{"formula": "Pb3Sn3SeTe5", "sg": "P2/m", "case": "(110) surface, 11.6 Å film", "xc": "HISS", "theoretical energy band gap [eV]": 0.7}
{"formula": "PtSrZn", "sg": "No. 62", "xc": "HSE03+SOC", "theoretical energy band gap [eV]": 0.0}
{"formula": "In4P3Sb", "sg": "R3m", "case": "(11-20) surface, 4.3 Å film", "xc": "HSE06", "theoretical energy band gap [eV]": 2.3}
{"formula": "At2FLa", "sg": "No. 160", "case": "nanosheet, 1 monolayer", "xc": "HSE06+D3", "theoretical energy band gap [eV]": 3.2}